When cobaltous carbonate (R-3c) (+1.5% uniaxial strain along [0001]) is calculated with PBE+U, the calculated band gap E_g is 3.07 eV.

When La2SiGeO7 (Cm) is calculated with HSEsol, the calculated band gap E_g is 5.90 eV.